First-principles data

DFT (r2SCAN) predicts that La2ScAlO6 (space group P4/mmm) has a volume of 12 Å³/atom.